{"formula": "polar orthorhombic (Pca21) HfO2 with Al on 6.25% of the cation sites and Ta on 6.25% of the cation sites", "case": "on a (001) polar-phase template at +2% epitaxial strain, in its own energetically favored orientation, one Hf28Al2Ta2O64 quasirandom configuration", "xc": "HSE06 on r2SCAN+rVV10 geometries", "remark": "not checked against measurements", "energy relative to the monoclinic film [meV per formula unit]": 77.0}
{"formula": "antipolar orthorhombic (Pbca) ZrO2 with Ca on 6.25% of the cation sites and compensating vacancies on 3.12% of the O sites", "case": "clamped to the polar phase's (111) plane at +2% biaxial strain, in its own lowest orientation, one quasi-random Zr30Ca2O62 cell", "xc": "GGA-PBEsol", "remark": "not checked against measurements", "energy relative to the monoclinic film [meV per formula unit]": -17.3}
{"formula": "orthorhombic antipolar ZrO2 (space group No. 61, Pbca) containing gallium on 12.5% of its cation sites and charge-balancing oxygen vacancies on 3.12% of its O sites", "case": "on a (001) polar-phase template at +2% epitaxial strain, in its own energetically favored orientation, one Zr28Ga4O62 quasirandom configuration", "xc": "r²SCAN", "remark": "not checked against measurements", "energy relative to the monoclinic film [meV per formula unit]": 90.4}
{"formula": "antipolar orthorhombic (Pbca) Hf0.5Zr0.5O2 with Al on 12.5% of the cation sites and compensating vacancies on 3.12% of the O sites", "case": "clamped to the polar phase's (001) plane at -2% biaxial strain, in its own lowest orientation, one quasi-random Hf14Zr14Al4O62 cell", "xc": "r2SCAN+rVV10", "remark": "not checked against measurements", "energy relative to the monoclinic film [meV per formula unit]": 38.0}